According to PBE+D3(BJ), a (001) slab of MgSiO3 (C2/m) (11.1 Å thick layer) has an ionization potential of 6.07 eV.

According to DFT-PBE, a (110) slab of zircon-type HfSiO4 (9.3 Å thick layer) has an ionization potential of 7.89 eV.